Calculated properties

| Crystal | Space group | Case | Method | Remark | Result | lab value |
|---|---|---|---|---|---|---|
| FeCo₅ | Cm | - | r2SCAN meta-GGA | - | density of electronic states g(E) within roughly 0.4 eV on either side of the Fermi level 0.861 states/eV per atom; degree of spin polarisation around EF -70.93 %; max. atomic spin moment ms 2.739 μ_B | - |
| Mg₆CdHgZn₄O₁₂ | P1 | - | DFT (PBEsol) | - | theoretical density 5.010 g/cc; mean NN distance 1.987 Å; lattice parameter a 6.224 Å; cell parameter along the b axis 6.224 Å; lattice parameter c 8.833 Å; average distance from Cd to its 4 nearest neighbors 2.181 Å | - |
| NbMoN₂ | P3m1 | neutral O interstitial, 32-atom cell, from the pure elements | DFT (PBE) | - | defect formation enthalpy ΔHf 3.9 eV | - |
| ScZr4AlN2 | P-6m2 | - | SevenNet-l3i5 (machine-learned potential) | - | K0 139 GPa | - |
| ScGa2AlN4 | P3m1 | neutral Ga vacancy (site 1 of 2), 32-atom cell | DFT (PBE) | doubtful | M_tot per cell 3.001 μ_B | - |
| CaPbHf₂O₆ | I-42m | - | SevenNet-l3i5+D3(BJ) (machine-learned potential) | - | Γ-point frequency of the computational cell's topmost phonon branch 792.5 cm⁻¹ | - |
| ordered Sc₀.₅Al₀.₅N | P4/mmm | - | DFT (PBEsol) | - | heat of formation -1.5 eV/atom | - |
| MgCdHg₃ZnTe₆ | P1 | - | SevenNet-l3i5 (machine-learned potential) | - | heat of formation -0.4 eV/atom | - |
| ordered Hf₀.₅Zr₀.₅N | P-6m2 | neutral Hf vacancy, 36-atom cell, from the pure elements | DFT (PBEsol) | - | defect formation enthalpy ΔHf 4.4 eV | - |
| WTiO₄(100) slab | Pmma | 7.9 Å film | DFT (PBEsol) | - | computed electronic band gap 0.0 eV | - |
| Ag | R-3m | (11-20) surface, 7.1 Å film | DFT (PBEsol) | - | work function Φ 4.3 eV | Ag (Fm-3m): work function 4.26 eV (pure bulk) |
| BiSbI₆ | R-3 | - | r2SCAN+D3(BJ) | doubtful: it includes the strain energy of another functional's geometry | heat of formation -0.7 eV/atom | - |
| BaTlSiH(11-20) slab | P3m1 | 4.5 Å film | DFT-LDA | doubtful: it includes the strain energy of another functional's geometry | surface energy 0.8 J m⁻² | - |
| Sn3GeO8 | Pmm2 | - | DFT (PBE) | - | lattice parameter a 6.717 Å; cell parameter along the b axis 6.733 Å; lattice parameter c 6.325 Å | - |
| Na₂LiSbO₄(11-20) slab | P-6m2 | 9.0 Å film | DFT (PBEsol) | - | surface energy 0.4 J m⁻² | - |
| HfNbAl₆ | C2/m | Sn at the Al position (next to 8 Al, 3 Hf and 1 Nb), 1 in 18 | DFT (PBEsol) | - | density of electronic states g(E) within roughly 0.4 eV on either side of the Fermi level 0.242 states/eV per atom | - |